Calculated properties

Within r²SCAN+rVV10, one Mg atom on a perfect, vacancy-free 1T-PtSe2 ML sheet (freestanding) (at its most stable site) is found to have a Hirshfeld moment of Mg of 0.00 μB and a net spin moment of 0 μB.
one Mg atom on a perfect, vacancy-free 1T-ZrS2 ML sheet (freestanding) (at its landing site) was studied in r²SCAN+rVV10 (remark: the spin state depends on the k-mesh), where its Hirshfeld moment of Mg equals 0.02 μB and its net spin moment equals 2 μB.